Crystal, Space group, Case, Theory, "Near-Fermi-level density of states (DOS, window half-width ≈ 0.4 eV) [states/eV per atom]", Spin polarisation near the Fermi level [%], Largest local magnetic moment (spin contribution) [Bohr magnetons], ΔE vs. the undeformed cell [meV/atom], ⟨σ∥⟩ (tension positive) [GPa]
TaNb2MoCo8, R3m, +2% biaxial strain in the (0001) plane, PBEsol, 1.532, -6.23, 0.524, 14.38, 9.512